{"formula": "α-cristobalite SiO2(101) surface with 4.9 single silanol groups per nm²", "case": "gain peak (mostly the symmetric C-H stretch of CH3 bonded to C) in the infrared difference spectrum (after less before, reacting groups only, field normal to the surface, 20 cm-1 line width) of the step O-H* + Ru(EtCp)(dmpd) → O-Ru(dmpd)* + EtCpH (dmpd = 2,4-dimethylpentadienyl), 1.6 nm² surface cell", "xc": "r2SCAN+rVV10", "remark": "such values missed their lab check in r2SCAN+rVV10; the product may have lower forms", "harmonic wavenumber [cm-1]": 3008}
{"formula": "β-Si3N4(0001) (NH2: 6.0 nm⁻², NH: 6.0 nm⁻²)", "case": "band of the N-H stretch of hydrogen-bonded NH2 bonded to Hf and Si (the lower in wavenumber of 2 such; one mode per cell) at the reacting site after the step N-HfCl(NH2)2* + NH3 → N-Hf(NH2)3* + HCl (earlier: HfCl4 binds at N-H and loses Cl as HCl, then NH3 replaces the grafted group's Cl with NH2, releasing HCl (twice)), 1.5 nm² surface cell", "xc": "rev-vdW-DF2", "remark": "such values missed their lab check in r2SCAN+rVV10; the product may have lower forms", "harmonic wavenumber [cm-1]": 3139}
{"formula": "wurtzite GaN", "sg": "P63mc", "case": "B on Ga's site next to interstitial Ga, charge 0, Cs symmetry, local vibrational mode: the highest of 4, mainly a stretch of N-B", "xc": "PBEsol at r2SCAN's lattice", "harmonic wavenumber [cm-1]": 1524}